Relaxed structures from a DFT study of the etch step (*Ge)(*GeH)2GeI + I2(g) → (*Ge)(*GeH)GeI2 + *GeHI (I2 breaking the Ge-Ge chain bond) on Ge(110), with one H on each top Ge atom

They can include metastable forms and reference structures, such as a clean host or a free molecule. Learned potentials proposed many of the starting structures, and made any amorphous part.

A slab (Ge60H23I3), relaxed in r2SCAN+rVV10 with the first 24 atoms held:
86
Lattice="11.9997 0 0 0 11.3135 0 0 0 25" pbc="T T F"
H 2 0.518 6
H 6 0.518 6
H 10 0.518 6
H 0 3.724 6
H 4 3.724 6
H 8 3.724 6
H 2 6.175 6
H 6 6.175 6
H 10 6.175 6
H 0 9.381 6
H 4 9.381 6
H 8 9.381 6
Ge 2 1.414 7.253
Ge 6 1.414 7.253
Ge 10 1.414 7.253
Ge 0 2.828 7.253
Ge 4 2.828 7.253
Ge 8 2.828 7.253
Ge 2 7.071 7.253
Ge 6 7.071 7.253
Ge 10 7.071 7.253
Ge 0 8.485 7.253
Ge 4 8.485 7.253
Ge 8 8.485 7.253
Ge 5.998 0.008 9.244
Ge 9.989 0 9.229
Ge 4.002 4.238 9.241
Ge 7.998 4.243 9.232
Ge 0.004 4.25 9.234
Ge 2.008 5.661 9.234
Ge 5.998 5.651 9.231
Ge 9.996 5.656 9.235
Ge 4.009 9.897 9.233
Ge 7.991 9.897 9.232
Ge 11.995 9.91 9.225
Ge 2.01 11.312 9.238
Ge 2.013 1.42 11.234
Ge 9.992 1.424 11.216
Ge 0.005 2.814 11.209
Ge 4.05 2.788 11.217
Ge 7.951 2.783 11.189
Ge 2.007 7.107 11.204
Ge 5.998 7.088 11.206
Ge 9.979 7.073 11.227
Ge 7.985 8.514 11.248
Ge 11.988 8.483 11.207
Ge 6.003 1.305 11.316
Ge 4.019 8.527 11.259
Ge 4.03 4.323 13.137
Ge 7.944 4.251 13.141
Ge 9.959 11.253 13.15
Ge 0.005 4.203 13.212
Ge 10.005 5.622 13.213
Ge 1.973 5.682 13.188
Ge 0.001 9.907 13.184
Ge 4.163 9.994 13.229
Ge 7.871 9.982 13.208
Ge 2.058 11.247 13.177
Ge 6.012 5.739 13.251
Ge 6.026 0.315 13.593
Ge 10.017 1.315 15.138
Ge 8.06 8.507 15.138
Ge 11.994 8.483 15.144
Ge 1.946 1.286 15.19
Ge 11.98 2.73 15.173
Ge 8.322 3.039 15.227
Ge 3.37 3.246 15.229
Ge 2.002 7.126 15.15
Ge 10.013 7.077 15.156
Ge 6.035 7.167 15.231
Ge 3.997 8.502 15.155
H 2.405 4.288 15.839
H 8.863 4.111 16.21
H 9.956 0.491 16.438
H 10.031 6.236 16.446
H 1.974 6.289 16.444
H 8.169 9.334 16.427
H 11.977 9.368 16.406
H 2.032 0.492 16.501
H 11.966 3.584 16.455
H 6.07 6.251 16.466
H 3.901 9.325 16.454
Ge 6.944 2.176 17.098
I 4.742 3.644 17.531
I 5.979 11.186 17.462
I 8.275 2.728 19.205

A slab (Ge60H23I), relaxed in r2SCAN+rVV10 with the first 24 atoms held:
84
Lattice="11.9997 0 0 0 11.3135 0 0 0 30" pbc="T T F"
H 2 0.518 6
H 6 0.518 6
H 10 0.518 6
H 0 3.724 6
H 4 3.724 6
H 8 3.724 6
H 2 6.175 6
H 6 6.175 6
H 10 6.175 6
H 0 9.381 6
H 4 9.381 6
H 8 9.381 6
Ge 2 1.414 7.253
Ge 6 1.414 7.253
Ge 10 1.414 7.253
Ge 0 2.828 7.253
Ge 4 2.828 7.253
Ge 8 2.828 7.253
Ge 2 7.071 7.253
Ge 6 7.071 7.253
Ge 10 7.071 7.253
Ge 0 8.485 7.253
Ge 4 8.485 7.253
Ge 8 8.485 7.253
Ge 0 4.242 9.233
Ge 4.002 4.243 9.233
Ge 7.998 4.243 9.233
Ge 2 5.656 9.232
Ge 6 5.658 9.235
Ge 9.999 5.656 9.232
Ge 0 9.905 9.23
Ge 4 9.899 9.235
Ge 7.999 9.899 9.235
Ge 2.002 11.312 9.232
Ge 6 11.311 9.236
Ge 9.997 11.312 9.232
Ge 2.002 1.407 11.226
Ge 6 1.408 11.237
Ge 9.997 1.407 11.227
Ge 0 2.817 11.217
Ge 4.001 2.826 11.224
Ge 7.999 2.826 11.224
Ge 1.996 7.077 11.217
Ge 5.999 7.076 11.226
Ge 10.003 7.078 11.217
Ge 0 8.496 11.222
Ge 3.999 8.49 11.231
Ge 8 8.49 11.232
Ge 2 0 13.226
Ge 9.999 -0.001 13.226
Ge -0.001 4.226 13.205
Ge 3.995 4.263 13.198
Ge 8.005 4.263 13.198
Ge 1.984 5.654 13.197
Ge 6 5.67 13.223
Ge 10.015 5.654 13.197
Ge 0 9.898 13.226
Ge 3.99 9.886 13.243
Ge 8.009 9.886 13.243
Ge 5.999 11.289 13.237
Ge 6 1.513 15.143
Ge 2 1.43 15.198
Ge 10 1.429 15.198
Ge 0 2.814 15.191
Ge 3.971 2.852 15.181
Ge 8.029 2.852 15.18
Ge 1.988 7.057 15.177
Ge 6 7.085 15.209
Ge 10.01 7.058 15.177
Ge 3.98 8.442 15.207
Ge 8.019 8.443 15.208
Ge -0.001 8.453 15.188
H 0.001 3.72 16.435
H 4.001 3.733 16.442
H 7.999 3.732 16.441
H 1.974 6.149 16.421
H 10.023 6.15 16.421
H 6 6.168 16.447
H -0.001 9.343 16.446
H 2.016 0.543 16.455
H 9.985 0.543 16.456
H 3.925 9.323 16.462
H 8.073 9.325 16.463
I 6 0.261 17.393

A slab (Ge60H23I3), relaxed in r2SCAN+rVV10 with the first 24 atoms held:
86
Lattice="11.9997 0 0 0 11.3135 0 0 0 30" pbc="T T F"
H 2 0.518 6
H 6 0.518 6
H 10 0.518 6
H 0 3.724 6
H 4 3.724 6
H 8 3.724 6
H 2 6.175 6
H 6 6.175 6
H 10 6.175 6
H 0 9.381 6
H 4 9.381 6
H 8 9.381 6
Ge 2 1.414 7.253
Ge 6 1.414 7.253
Ge 10 1.414 7.253
Ge 0 2.828 7.253
Ge 4 2.828 7.253
Ge 8 2.828 7.253
Ge 2 7.071 7.253
Ge 6 7.071 7.253
Ge 10 7.071 7.253
Ge 0 8.485 7.253
Ge 4 8.485 7.253
Ge 8 8.485 7.253
Ge 0 4.242 9.235
Ge 4.001 4.242 9.23
Ge 7.998 4.242 9.23
Ge 2.001 5.656 9.233
Ge 5.999 5.658 9.234
Ge 9.999 5.656 9.233
Ge -0.001 9.904 9.229
Ge 3.999 9.899 9.236
Ge 8 9.899 9.237
Ge 2.001 11.311 9.231
Ge 6 11.31 9.238
Ge 9.998 11.311 9.231
Ge 2.001 1.404 11.226
Ge 6 1.408 11.242
Ge 9.998 1.404 11.227
Ge 0 2.817 11.22
Ge 3.999 2.823 11.217
Ge 8.001 2.823 11.217
Ge 1.996 7.079 11.219
Ge 5.999 7.075 11.224
Ge 10.002 7.079 11.22
Ge -0.001 8.494 11.22
Ge 4.001 8.492 11.234
Ge 7.997 8.492 11.235
Ge -0.001 4.228 13.209
Ge 3.993 4.263 13.184
Ge 8.006 4.263 13.182
Ge 1.985 5.657 13.201
Ge 5.999 5.667 13.216
Ge 10.014 5.658 13.202
Ge -0.001 9.891 13.225
Ge 1.999 11.307 13.225
Ge 9.999 11.305 13.225
Ge 3.992 9.883 13.251
Ge 8.006 9.881 13.253
Ge 6 11.293 13.252
Ge 6.001 1.559 15.139
Ge 1.999 1.426 15.193
Ge 10.002 1.424 15.192
Ge 0 2.811 15.192
Ge 3.95 2.871 15.175
Ge 8.053 2.87 15.173
Ge 1.989 7.057 15.187
Ge 5.998 7.059 15.216
Ge 10.008 7.057 15.189
Ge 3.989 8.431 15.212
Ge 8.007 8.431 15.217
Ge 11.998 8.453 15.192
H 0.001 3.711 16.44
H 3.949 3.775 16.415
H 8.056 3.777 16.411
H 1.976 6.146 16.427
H 5.997 6.132 16.444
H 10.022 6.145 16.429
H 11.998 9.35 16.443
H 2.026 0.545 16.454
H 9.975 0.545 16.455
H 3.951 9.319 16.465
H 8.044 9.319 16.47
I 5.999 0.293 17.431
I 6.04 3.268 18.879
I 6.086 5.852 19.778

A slab (Ge60H23I3), relaxed in r2SCAN+rVV10 with the first 24 atoms held:
86
Lattice="11.9997 0 0 0 11.3135 0 0 0 30" pbc="T T F"
H 2 0.518 6
H 6 0.518 6
H 10 0.518 6
H 0 3.724 6
H 4 3.724 6
H 8 3.724 6
H 2 6.175 6
H 6 6.175 6
H 10 6.175 6
H 0 9.381 6
H 4 9.381 6
H 8 9.381 6
Ge 2 1.414 7.253
Ge 6 1.414 7.253
Ge 10 1.414 7.253
Ge 0 2.828 7.253
Ge 4 2.828 7.253
Ge 8 2.828 7.253
Ge 2 7.071 7.253
Ge 6 7.071 7.253
Ge 10 7.071 7.253
Ge 0 8.485 7.253
Ge 4 8.485 7.253
Ge 8 8.485 7.253
Ge 0 4.243 9.233
Ge 4.002 4.244 9.229
Ge 7.998 4.242 9.233
Ge 2 5.657 9.233
Ge 6 5.659 9.236
Ge 9.999 5.657 9.233
Ge 0 9.902 9.231
Ge 4 9.898 9.236
Ge 8 9.898 9.236
Ge 2.002 11.309 9.228
Ge 6.001 11.309 9.236
Ge 9.998 11.311 9.232
Ge 2.003 1.406 11.218
Ge 6.001 1.408 11.237
Ge 9.999 1.407 11.227
Ge 0.002 2.817 11.216
Ge 4.002 2.821 11.212
Ge 8.001 2.825 11.224
Ge 1.998 7.073 11.224
Ge 5.998 7.075 11.23
Ge 10.004 7.08 11.218
Ge 0.002 8.494 11.225
Ge 3.999 8.492 11.235
Ge 7.998 8.492 11.234
Ge 1.997 0.01 13.222
Ge 10.001 0.001 13.229
Ge 0.004 4.221 13.207
Ge 4.002 4.24 13.191
Ge 8.007 4.267 13.194
Ge 1.994 5.643 13.204
Ge 5.996 5.665 13.224
Ge 10.022 5.652 13.194
Ge 0.002 9.898 13.227
Ge 3.984 9.89 13.247
Ge 8.009 9.889 13.247
Ge 5.995 11.291 13.243
Ge 5.998 1.538 15.141
Ge 1.981 1.426 15.205
Ge 10 1.43 15.203
Ge 11.993 2.823 15.202
Ge 3.947 2.86 15.201
Ge 8.037 2.862 15.18
Ge 1.994 7.05 15.184
Ge 5.998 7.08 15.212
Ge 10.02 7.053 15.175
Ge 3.981 8.442 15.211
Ge 8.024 8.43 15.201
Ge 0.007 8.452 15.189
H 1.985 0.508 16.434
H 8.001 3.744 16.442
H 11.997 3.73 16.442
H 3.972 3.82 16.396
H 1.981 6.146 16.43
H 10.029 6.145 16.419
H 0.004 9.34 16.446
H 9.976 0.544 16.46
H 5.999 6.167 16.452
H 3.928 9.325 16.467
H 8.087 9.305 16.462
I 6.167 0.19 17.387
I 3.729 1.736 18.901
I 1.537 3.138 19.751

A slab (Ge60H23I3), relaxed in r2SCAN+rVV10 with the first 24 atoms held:
86
Lattice="11.9997 0 0 0 11.3135 0 0 0 30" pbc="T T F"
H 2 0.518 6
H 6 0.518 6
H 10 0.518 6
H 0 3.724 6
H 4 3.724 6
H 8 3.724 6
H 2 6.175 6
H 6 6.175 6
H 10 6.175 6
H 0 9.381 6
H 4 9.381 6
H 8 9.381 6
Ge 2 1.414 7.253
Ge 6 1.414 7.253
Ge 10 1.414 7.253
Ge 0 2.828 7.253
Ge 4 2.828 7.253
Ge 8 2.828 7.253
Ge 2 7.071 7.253
Ge 6 7.071 7.253
Ge 10 7.071 7.253
Ge 0 8.485 7.253
Ge 4 8.485 7.253
Ge 8 8.485 7.253
Ge 0.001 4.242 9.233
Ge 4.001 4.242 9.233
Ge 7.998 4.241 9.234
Ge 2 5.656 9.232
Ge 6 5.656 9.233
Ge 9.999 5.655 9.232
Ge 0 9.904 9.23
Ge 4 9.899 9.236
Ge 8 9.9 9.235
Ge 2.002 11.312 9.232
Ge 6 11.312 9.237
Ge 9.998 11.312 9.232
Ge 2.003 1.406 11.227
Ge 5.998 1.406 11.24
Ge 10 1.409 11.225
Ge 0.002 2.818 11.218
Ge 4 2.826 11.223
Ge 7.999 2.823 11.224
Ge 1.995 7.077 11.218
Ge 5.999 7.079 11.22
Ge 10.004 7.076 11.218
Ge -0.001 8.496 11.222
Ge 3.997 8.491 11.233
Ge 8.002 8.491 11.231
Ge 10.003 0.007 13.227
Ge 0.001 4.225 13.209
Ge 3.988 4.256 13.202
Ge 8.01 4.256 13.201
Ge 1.984 5.656 13.199
Ge 6 5.654 13.204
Ge 10.016 5.654 13.199
Ge -0.001 9.897 13.225
Ge 3.988 9.881 13.25
Ge 8.011 9.897 13.236
Ge 1.999 11.311 13.226
Ge 5.995 11.289 13.243
Ge 1.998 1.425 15.199
Ge 9.999 1.434 15.203
Ge 5.994 1.509 15.153
Ge 0.001 2.814 15.196
Ge 3.966 2.848 15.186
Ge 8.022 2.85 15.187
Ge 1.985 7.046 15.189
Ge 6.016 7.116 15.158
Ge 10.018 7.057 15.18
Ge 3.972 8.436 15.222
Ge 0.006 8.455 15.19
Ge 8.041 8.46 15.204
H 0.008 3.721 16.441
H 3.991 3.733 16.443
H 7.99 3.737 16.444
H 1.956 6.133 16.427
H 6.077 6.151 16.4
H 10.019 6.154 16.427
H 0.001 9.346 16.445
H 2.014 0.536 16.454
H 9.984 0.541 16.456
H 3.946 9.317 16.476
H 8.068 9.332 16.465
I 5.991 0.25 17.393
I 4.906 6.088 18.403
I 3.54 5.704 20.722

A slab (Ge60H23I3), relaxed in r2SCAN+rVV10 with the first 24 atoms held:
86
Lattice="11.9997 0 0 0 11.3135 0 0 0 30" pbc="T T F"
H 2 0.518 6
H 6 0.518 6
H 10 0.518 6
H 0 3.724 6
H 4 3.724 6
H 8 3.724 6
H 2 6.175 6
H 6 6.175 6
H 10 6.175 6
H 0 9.381 6
H 4 9.381 6
H 8 9.381 6
Ge 2 1.414 7.253
Ge 6 1.414 7.253
Ge 10 1.414 7.253
Ge 0 2.828 7.253
Ge 4 2.828 7.253
Ge 8 2.828 7.253
Ge 2 7.071 7.253
Ge 6 7.071 7.253
Ge 10 7.071 7.253
Ge 0 8.485 7.253
Ge 4 8.485 7.253
Ge 8 8.485 7.253
Ge 9.997 -0.001 9.234
Ge 0.001 4.241 9.233
Ge 4.002 4.243 9.233
Ge 7.997 4.241 9.233
Ge 2 5.657 9.233
Ge 6 5.659 9.236
Ge 10 5.653 9.227
Ge 0 9.906 9.23
Ge 4 9.898 9.235
Ge 7.999 9.9 9.235
Ge 2.003 11.312 9.231
Ge 5.999 11.311 9.235
Ge 2.005 1.406 11.226
Ge 5.998 1.407 11.236
Ge 9.997 1.406 11.23
Ge 0.002 2.814 11.216
Ge 4.001 2.828 11.224
Ge 7.997 2.823 11.223
Ge 1.996 7.078 11.219
Ge 5.999 7.077 11.228
Ge 10.004 7.083 11.204
Ge 0.001 8.498 11.224
Ge 3.999 8.491 11.233
Ge 7.999 8.494 11.234
Ge 2.005 0.002 13.228
Ge 9.999 0.008 13.239
Ge 0.006 4.219 13.206
Ge 3.995 4.261 13.202
Ge 7.999 4.256 13.199
Ge 10.015 5.636 13.167
Ge 1.985 5.654 13.198
Ge 6 5.671 13.224
Ge 0 9.905 13.226
Ge 3.991 9.883 13.247
Ge 8.008 9.894 13.244
Ge 5.995 11.292 13.238
Ge 6.001 1.512 15.146
Ge 10.009 7.091 15.106
Ge 2 1.431 15.201
Ge 10 1.441 15.214
Ge 0.004 2.82 15.2
Ge 3.972 2.851 15.185
Ge 8.025 2.857 15.189
Ge 1.992 7.049 15.185
Ge 5.997 7.078 15.217
Ge 3.979 8.439 15.214
Ge 8.006 8.449 15.212
Ge 0.013 8.459 15.191
H 10.025 6.112 16.345
H 0.015 3.736 16.435
H 4.002 3.735 16.443
H 7.983 3.747 16.442
H 1.968 6.143 16.429
H 2.016 0.541 16.455
H 9.985 0.55 16.467
H 6.008 6.164 16.455
H 3.924 9.321 16.468
H 8.095 9.315 16.474
H 11.979 9.335 16.455
I 6.007 0.247 17.38
I 10.012 5.541 18.486
I 10 4.589 21.046

A slab (Ge60H23I3), relaxed in r2SCAN+rVV10 with the first 24 atoms held:
86
Lattice="11.9997 0 0 0 11.3135 0 0 0 30" pbc="T T F"
H 2 0.518 6
H 6 0.518 6
H 10 0.518 6
H 0 3.724 6
H 4 3.724 6
H 8 3.724 6
H 2 6.175 6
H 6 6.175 6
H 10 6.175 6
H 0 9.381 6
H 4 9.381 6
H 8 9.381 6
Ge 2 1.414 7.253
Ge 6 1.414 7.253
Ge 10 1.414 7.253
Ge 0 2.828 7.253
Ge 4 2.828 7.253
Ge 8 2.828 7.253
Ge 2 7.071 7.253
Ge 6 7.071 7.253
Ge 10 7.071 7.253
Ge 0 8.485 7.253
Ge 4 8.485 7.253
Ge 8 8.485 7.253
Ge 2.001 0.005 9.234
Ge 9.998 0.005 9.234
Ge 0 4.239 9.24
Ge 3.996 4.235 9.233
Ge 8.004 4.235 9.233
Ge 6 5.637 9.197
Ge 2.003 5.655 9.235
Ge 9.997 5.655 9.235
Ge 0 9.909 9.228
Ge 3.998 9.901 9.249
Ge 8.002 9.901 9.249
Ge 6 11.312 9.232
Ge 2.001 1.404 11.236
Ge 6 1.414 11.223
Ge 9.999 1.404 11.236
Ge 0 2.83 11.244
Ge 3.998 2.833 11.237
Ge 8.002 2.833 11.237
Ge 2.001 7.083 11.218
Ge 6 7.057 11.153
Ge 9.999 7.083 11.218
Ge 0 8.481 11.203
Ge 4.015 8.481 11.251
Ge 7.985 8.481 11.251
Ge 6 5.653 13.118
Ge 6 0.017 13.235
Ge 0 4.261 13.233
Ge 3.979 4.28 13.211
Ge 8.021 4.28 13.211
Ge 1.996 5.688 13.216
Ge 10.004 5.689 13.216
Ge 0 9.84 13.218
Ge 1.994 11.256 13.204
Ge 10.006 11.256 13.204
Ge 4.03 9.875 13.282
Ge 7.97 9.875 13.283
H 6 6.717 14.234
Ge 1.977 1.378 15.149
Ge 10.023 1.378 15.149
Ge 6 1.599 15.099
Ge 0 2.788 15.171
Ge 3.91 2.829 15.154
Ge 8.09 2.829 15.154
Ge 2.026 7.05 15.237
Ge 9.974 7.05 15.237
Ge 0 8.427 15.211
Ge 3.857 8.666 15.432
Ge 8.143 8.666 15.432
H 1.986 0.536 16.435
H 10.014 0.536 16.435
H 0 9.359 16.437
H 3.307 9.72 16.411
H 8.693 9.72 16.411
H 0 3.645 16.45
H 3.799 3.623 16.458
H 8.201 3.623 16.458
H 1.989 6.114 16.457
H 10.011 6.114 16.457
Ge 6 7.974 16.532
I 6 5.438 16.922
I 6 0.262 17.265
I 6 8.523 19.057

A slab (Ge60H23I3), relaxed in r2SCAN+rVV10 with the first 24 atoms held:
86
Lattice="11.9997 0 0 0 11.3135 0 0 0 25" pbc="T T F"
H 2 0.518 6
H 6 0.518 6
H 10 0.518 6
H 0 3.724 6
H 4 3.724 6
H 8 3.724 6
H 2 6.175 6
H 6 6.175 6
H 10 6.175 6
H 0 9.381 6
H 4 9.381 6
H 8 9.381 6
Ge 2 1.414 7.253
Ge 6 1.414 7.253
Ge 10 1.414 7.253
Ge 0 2.828 7.253
Ge 4 2.828 7.253
Ge 8 2.828 7.253
Ge 2 7.071 7.253
Ge 6 7.071 7.253
Ge 10 7.071 7.253
Ge 0 8.485 7.253
Ge 4 8.485 7.253
Ge 8 8.485 7.253
Ge 0.018 4.247 9.214
Ge 7.987 4.241 9.24
Ge 10.004 5.64 9.221
Ge 2.02 5.663 9.234
Ge 5.987 5.655 9.23
Ge 4.008 9.905 9.246
Ge 7.981 9.908 9.216
Ge 11.995 9.913 9.218
Ge 2.007 11.312 9.239
Ge 9.988 11.303 9.202
Ge 5.993 0.019 9.283
Ge 4.009 4.22 9.261
Ge 2.009 1.395 11.247
Ge 9.999 1.414 11.16
Ge 0.006 2.809 11.173
Ge 7.999 2.812 11.232
Ge 2.001 7.136 11.185
Ge 5.976 7.064 11.22
Ge 9.985 7.075 11.187
Ge 7.985 8.46 11.166
Ge 11.983 8.506 11.203
Ge 4.005 2.803 11.283
Ge 4.014 8.54 11.276
Ge 6.015 1.387 11.367
Ge 9.998 0 13.121
Ge 11.973 4.298 13.079
Ge 1.956 5.709 13.135
Ge 7.972 4.221 13.218
Ge 3.959 4.29 13.225
Ge 5.993 5.637 13.203
Ge 9.973 5.66 13.167
Ge 8.074 9.823 13.162
Ge 0.004 9.927 13.19
Ge 2.025 0.005 13.267
Ge 4.03 9.886 13.364
Ge 6.102 11.222 13.411
Ge 9.969 1.446 15.046
Ge 11.849 2.916 15.021
Ge 1.926 7.076 15.141
Ge 8.053 8.402 15.116
Ge 11.977 8.504 15.148
Ge 1.754 1.442 15.222
Ge 6.061 7.046 15.154
Ge 10.039 7.043 15.152
Ge 3.994 8.306 15.231
Ge 8.003 2.888 15.286
Ge 3.217 3.393 15.402
H 2.085 4.405 15.635
Ge 6.514 0.976 15.723
H 10.254 0.557 16.254
H 11.779 3.776 16.296
H 10.068 6.144 16.4
H 6.197 6.178 16.405
H 1.819 6.25 16.43
H 8.058 9.278 16.367
H 11.958 9.374 16.417
H 1.461 0.61 16.474
H 8.196 3.782 16.52
H 3.959 9.013 16.58
I 4.399 0.362 17.053
I 4.548 4.084 17.484
I 7.92 0.239 17.848
